Computed values

With r2SCAN+rVV10, we obtain for the (011) facet of RbCdInBi₂ (P2₁/m) an E_surf of 0.40 J/m2.
Calculations on the (100) facet of bismuth iron oxide (P2₁3) with r2SCAN+U yield an E_surf of 0.62 J/m2.
With r²SCAN, we obtain for the (0001) facet of BaIn₂Ge₆As₂ (P3̄m1) an E_surf of 0.86 J/m2.
With GGA-PBEsol, we obtain for the (152) facet of Ti₃Nb₂Fe₃Ru₂Sb₅ (Imm2) an E_surf of 1.80 J/m2.
Calculations on the (01-15) surface of Ni5O8 (R-3m) with r2SCAN+U (remark: may be polar) yield an E_surf of 1.20 J/m2.
With r²SCAN, we obtain for the (100) surface of Mn2O(PO4) (C2/c) an E_surf of 0.70 J/m2.
With r²SCAN, we obtain for the (100) facet of CaBe₅P₄ (P2₁/c) an E_surf of 0.61 J/m2.
With r²SCAN, we obtain for the (111̄) facet of pseudowollastonite-type barium metagermanate an E_surf of 0.59 J/m2.
Calculations on the (101) facet of MnFeSi (Pnma) with r²SCAN yield an E_surf of 2.04 J/m2.
Calculations on the (111) facet of CsK₂P (Fm3̄m) with r²SCAN (remark: may be polar) yield an E_surf of 0.30 J/m2.
With GGA-PBEsol, we obtain for the (120) facet of Zr₃CoC₃ (Pmmm) an E_surf of 1.79 J/m2.
With r²SCAN, we obtain for the (100) facet of Ti₂Co₃CuAl₂ (Pn3̄m) an E_surf of 2.59 J/m2.
Calculations on the (20-25) surface of Ta5CN4 (P-6m2) with r²SCAN yield an E_surf of 3.02 J/m2.
Calculations on the (10-12) surface of Zr2Mn3Ge (P63/mmc) with r²SCAN yield an E_surf of 1.96 J/m2.
With r²SCAN, we obtain for the (100) facet of NbRe₂Rh₅ (Pmmn) an E_surf of 2.66 J/m2.
With r²SCAN, we obtain for the (301) facet of Ni₃Ga₂As (Pmn2₁) (no spin) an E_surf of 1.31 J/m2.